DFT results

| compound | case | theory | remark | lower limit of log10 of the uptake rate on Ru(0001) over that on SiOCH (250 °C) | lower limit of log10 of the uptake rate on Ru(0001) over that on SiOCH (350 °C) | upper limit of log10 of the uptake rate on Ru(0001) over that on SiOCH (250 °C) | upper limit of log10 of the uptake rate on Ru(0001) over that on SiOCH (350 °C) |
|---|---|---|---|---|---|---|---|
| bare Ru(0001) surface versus a methylated amorphous SiO2 surface used to model SiOCH, with 2.8 Si-CH3 and 1.4 OH per nm² | initial uptake of tricarbonyl(trimethylenemethane)ruthenium after the inhibitor benzenethiol (100 Pa; a full layer wherever it stays), precursor at 10 Pa | transition-state theory on rev-vdW-DF2//r²SCAN+rVV10 (no better than guessing on published processes) | this method missed its lab check on sticking probabilities; first steps on ideal surfaces, not a film's selectivity; one patch of a glass that a learned potential made; the limits are for a further step that takes 1 s or no time; the slab may have a lower form; this approach missed its lab check on selectivity; uptake on Ru(0001) is rough; uptake on SiOCH may be too low | -2.5 | -2.2 | -0.1 | 2.0 |